DFT results

C_2O≡Si• center near the SiO2/3C-SiC(001) interface, 0.8 Å into the 3C-SiC from interface 1, total charge +1, reaction: Si-H + H in a bond of the channel → bare Si + H2 by HSE06 (remark: one path at one site in one model; the bonds that change differ from those named; an end point may not be fully relaxed; more than one step, with one saddle converged; this method missed its lab check) -> forward activation energy 1.49 eV, energy of the transition state relative to the final state 1.29 eV
silicon dangling bond back-bonded to three silicon atoms near the interface of HfO2 with Si(001), 0.6 Å into the Si from interface 1, the upper (001) face of Si against HfO2, total charge 0, reaction: Si-H → bare Si + H on a nearby anion by HSE06 (remark: one path at one site in one model; this method missed its lab check) -> forward activation energy 0.96 eV, energy of the transition state relative to the final state 0.07 eV, ΔE_rxn 0.88 eV
intact Ge-O bond near the HfO2/Ge interface on the (001) face, 0.0 Å into the Ge from interface 1, the upper (001) face of Ge against HfO2, total charge 0, reaction: Ge-O + H2 → Ge-H + H-O by HSE06 (remark: one path at one site in one model; the bonds that change differ from those named; an end point may not be fully relaxed; the path dips below its start; not checked against measurements) -> forward activation energy 1.68 eV
Si0.5Ge0.5(001)/SiO2 interface with Si0.5Ge0.5 pseudomorphically strained to Si, Si dangling bond (backed by two Si and one Ge, a model of the Pb1 centre) near the interface, 1.0 Å into the Si0.5Ge0.5 from interface 1, total charge 0, reaction: Si-H → bare Si + H on a nearby anion by HISS (remark: one path at one site in one model; the same calculation in HSE06 missed its lab check) -> forward activation energy 2.85 eV, energy of the transition state relative to the final state 0.18 eV, ΔE_rxn 2.67 eV
a regular Zn-O bond near the interface of amorphous HfO2 on amorphous InGaZn4O7, 1.9 Å into the amorphous InGaZn4O7 from interface 2, total charge 0, reaction: Zn-O + H2O → Zn-OH + H-O by RPBE (remark: one path at one site in one model; the top is that of the reactants' approach, before the bond breaks; not checked against measurements) -> forward activation energy 0.88 eV, energy of the transition state relative to the final state 0.32 eV
a regular Si-O bond near the interface of SiO2 on Si(001), 0.7 Å into the amorphous SiO2 from interface 1, total charge 0, reaction: Si-O + NH3 → Si-NH2 + H-O by HSE06 (remark: one path at one site in one model; the bonds that change differ from those named; not checked against measurements) -> forward activation energy 2.45 eV, energy of the transition state relative to the final state 0.74 eV, ΔE_rxn 1.72 eV
V_O near the interface of orthorhombic HfO2 with its (100) face on amorphous Al2O3, 0.7 Å into the amorphous Al2O3 from interface 1, total charge +1, reaction: H in the O vacancy → the vacancy + H on a nearby anion by r2SCAN (remark: one path at one site in one model; an end point may not be fully relaxed; not checked against measurements) -> forward activation energy 3.67 eV
regular O atom near the interface of Al2O3 on cation-terminated In0.5Ga0.5As(001), 1.2 Å into the amorphous Al2O3 from interface 1, the upper cation-terminated (001) face of In0.5Ga0.5As against Al2O3, total charge +1, reaction: H in a bond of the channel → H on the interface's O by r2SCAN (remark: one path at one site in one model; the bonds that change differ from those named; not checked against measurements) -> forward activation energy 1.17 eV, energy of the transition state relative to the final state 1.55 eV, ΔE_rxn -0.38 eV
a Si dangling bond (backed by three O) near the interface of SiO2 on Si0.75Ge0.25(110) strained to Si, 4.3 Å into the amorphous SiO2 from interface 2, total charge 0, reaction: Si• + HCl → Si-Cl + H by LC-ωPBE (remark: one path at one site in one model; an end point may not be fully relaxed; a higher saddle may be missing; not checked against measurements) -> forward activation energy 1.19 eV, energy of the transition state relative to the final state 2.10 eV
oxygen vacancy (V_O) in the vicinity of the Al2O3/GaN(0001) interface, 2.9 Å into the amorphous Al2O3 from interface 2, the N face, (000-1), of GaN against Al2O3, total charge +1, reaction: H in the O vacancy → the vacancy + H on a nearby anion by HISS (remark: one path at one site in one model; not checked against measurements) -> forward activation energy 2.64 eV
a C dangling bond (backed by three C) near the interface of SiO2 on diamond(111), 0.7 Å into the diamond from interface 1, total charge 0, reaction: C• + HF → C-F + H by LC-ωPBE (remark: one path at one site in one model; not checked against measurements) -> forward activation energy 3.44 eV, energy of the transition state relative to the final state 1.36 eV, ΔE_rxn 2.08 eV
V_O near the interface of orthorhombic Hf0.5Zr0.5O2 with its (100) face on amorphous Al2O3, 5.9 Å into the orthorhombic Hf0.5Zr0.5O2 from interface 1, total charge +1, reaction: H in the O vacancy → the vacancy + H on a nearby anion by HISS (remark: one path at one site in one model; not checked against measurements) -> forward activation energy 3.04 eV, energy of the transition state relative to the final state 0.10 eV, ΔE_rxn 2.94 eV
undercoordinated In with one dangling bond, two bonds to As and one to O near the interface of HfO2-capped, In-terminated InAs(001), 0.3 Å into the InAs from interface 1, the upper cation-terminated (001) face of InAs against HfO2, total charge 0, reaction: among the atoms of In• + HF, a step that breaks As-In and F-H and forms As-H by r2SCAN (remark: one path at one site in one model; a more direct path may be much lower; not checked against measurements) -> forward activation energy 0.40 eV, energy of the transition state relative to the final state 0.80 eV
an O vacancy near the interface of amorphous HfO2 on monolayer MoS2, 3.1 Å into the amorphous HfO2 from interface 1, total charge +2, reaction: among the atoms of H in the O vacancy + H on a nearby anion, a step that breaks O-H and forms Hf-H, O-H and O-H by HSE06+D3(BJ) (remark: one path at one site in one model; a more direct path may be much lower; not checked against measurements) -> forward activation energy 1.72 eV, energy of the transition state relative to the final state 1.41 eV
a Ge dangling bond (backed by three Ge) near the interface of GeO2 on Ge(001), 0.9 Å into the Ge from interface 1, total charge 0, reaction: Ge• + HCl → Ge-Cl + H by LC-ωPBE (remark: one path at one site in one model; an end point may not be fully relaxed; may include a change elsewhere in the stack; not checked against measurements) -> forward activation energy 1.52 eV, energy of the transition state relative to the final state 0.59 eV, ΔE_rxn 0.92 eV
regular Hf–O bond near the HfO2/GaAs(110) interface, 1.8 Å into the amorphous HfO2 from interface 1, the upper (110) face of GaAs against HfO2, total charge 0, reaction: Hf-O + H2 → Hf-H + H-O by RPBE (remark: one path at one site in one model; the reactants have a lower arrangement; not checked against measurements) -> forward activation energy 1.01 eV
Ge dangling bond bonded to two Si atoms and one Ge atom near the interface between SiO2 and fully relaxed Si0.25Ge0.75(001), 0.9 Å into the Si0.25Ge0.75 from interface 1, total charge 0, reaction: Ge-H + H2O → Ge-OH + H2 by r2SCAN (remark: one path at one site in one model; an end point may not be fully relaxed; the reactants have a lower arrangement; not checked against measurements) -> forward activation energy 1.81 eV
missing O atom near the interface of a HfSiO4 film on Si(001), 7.1 Å into the amorphous HfSiO4 from interface 1, the upper (001) face of Si against HfSiO4, total charge 0, reaction: the O vacancy + H2 → 2 H on its cations by HISS (remark: one path at one site in one model; not checked against measurements) -> forward activation energy 0.70 eV, energy of the transition state relative to the final state 1.39 eV, ΔE_rxn -0.69 eV
regular aluminum–tin bond near the interface of amorphous Al2O3 on SnO(001), 0.7 Å into the SnO from interface 1, total charge +1, reaction: Al-H-Sn → Al-Sn + H on a nearby anion by HISS (remark: one path at one site in one model; not checked against measurements) -> forward activation energy 0.65 eV, energy of the transition state relative to the final state 1.80 eV, ΔE_rxn -1.14 eV
nitrogen vacancy (V_N) in the vicinity of the Al2SiO5/GaN(0001) interface, 0.8 Å into the GaN from interface 2, the N face, (000-1), of GaN against Al2SiO5, total charge +2, reaction: H in the N vacancy → the vacancy + H on a nearby anion by HSE06 (remark: one path at one site in one model; may include a change elsewhere in the stack; not checked against measurements) -> forward activation energy 2.12 eV, energy of the transition state relative to the final state 0.48 eV, ΔE_rxn 1.64 eV
germanium dangling bond back-bonded to three germanium atoms near the interface of SiO2 with Ge(001), 1.1 Å into the Ge from interface 2, total charge 0, reaction: Ge• + HF → Ge-F + H by RPBE (remark: one path at one site in one model; a route with other bond changes is lower; not checked against measurements) -> forward activation energy 2.32 eV, energy of the transition state relative to the final state 0.24 eV
near-interface Si dangling bond (back bonds: 2 Si, 1 O) in Al2O3 on Si(001), 0.6 Å into the Si from interface 2, the lower (001) face of Si against Al2O3, total charge 0, reaction: Si-H → H in one of that atom's back bonds by HSE06 (remark: one path at one site in one model; this method missed its lab check) -> forward activation energy 2.09 eV, energy of the transition state relative to the final state 0.06 eV, ΔE_rxn 2.03 eV
V_O defect in the interface region of a-La2O3 on a-HfO2, 0.5 Å into the amorphous La2O3 from interface 1, total charge +2, reaction: among the atoms of H in the O vacancy + H on a nearby anion, a step that breaks La-O, La-O, La-O, La-O, La-H, Hf-O, Hf-H and O-H and forms La-H, La-O, La-O, La-O, La-H, La-H, O-H, Hf-O and Hf-H by r2SCAN (remark: one path at one site in one model; a more direct path may be much lower; may include a change elsewhere in the stack; the reactants have a lower arrangement; not checked against measurements) -> forward activation energy 0.87 eV
an O vacancy near the interface of amorphous Al2O3 on ZnO(11-20), 5.3 Å into the amorphous Al2O3 from interface 1, total charge +2, reaction: H in the O vacancy + H on a nearby anion → the vacancy + H2 by HSE06 (remark: one path at one site in one model; the reactants have a lower arrangement; not checked against measurements) -> forward activation energy 0.24 eV, ΔE_rxn -0.61 eV
V_O defect in the interface region of a-HfO2 on a-SiO2, interface model 2, 5.4 Å into the amorphous HfO2 from interface 1, total charge 0, reaction: among the atoms of the O vacancy + H2, a step that breaks Hf-H, Hf-H, Hf-H and Hf-O and forms Hf-H, Hf-H, Hf-O, Hf-H and Hf-O by HSE06 (remark: one path at one site in one model; a more direct path may be much lower; not checked against measurements) -> forward activation energy 1.16 eV, energy of the transition state relative to the final state 1.13 eV
vacant O site near the interface of SiO2 on both polar faces of Al0.25Ga0.75N, 5.9 Å into the amorphous SiO2 from interface 1, the metal face, (0001), of Al0.25Ga0.75N against SiO2, total charge +1, reaction: among the atoms of Si-H-Si, a step that breaks O-Si and Si-H and forms Ga-O and O-H by r2SCAN (remark: one path at one site in one model; a more direct path may be much lower; may include a change elsewhere in the stack; not checked against measurements) -> forward activation energy 3.73 eV, energy of the transition state relative to the final state 0.51 eV
vacant O site near the interface of SiO2 on both polar faces of GaN, 1.2 Å into the amorphous SiO2 from interface 1, the Ga face, (0001), of GaN against SiO2, total charge +2, reaction: H in the O vacancy + H on a nearby anion → the vacancy + H2 by HSE06 (remark: one path at one site in one model; not checked against measurements) -> forward activation energy 0.61 eV, energy of the transition state relative to the final state 0.70 eV, ΔE_rxn -0.09 eV
an As dangling bond (backed by two Ga and one As) near the interface of Al2O3 on As-terminated GaAs(001), 1.6 Å into the GaAs from interface 2, the lower As-terminated (001) face of GaAs against Al2O3, total charge 0, reaction: As-H + H2O → As-OH + H2 by HISS (remark: one path at one site in one model; a route with other bond changes is lower; an end point may not be fully relaxed; more than one step, with one saddle converged; the path dips below its start; a lower spin state wasn't relaxed; not checked against measurements) -> forward activation energy 2.79 eV